AgInZrSe2S2 (Imma) by r2SCAN meta-GGA → crystal density 5.24 g cm⁻³, energy above the convex hull of competing phases 82 meV atom⁻¹, cohesive energy (E_coh) 4.12 eV atom⁻¹
ordered PdGe0.5Si0.5 (Pmc21, #26) by r2SCAN meta-GGA → atomic volume 15.5 Å^3/atom
Cu2V2O7 (P-1), (-111) surface by r2SCAN+U → E_surf 0.56 J/m²
Pt2SnBi intermetallic (P-6m2, #187), (10-10) facet, sites: 1 by RPA, on RPBE's structures → H adsorption energy (RPA) -0.35 eV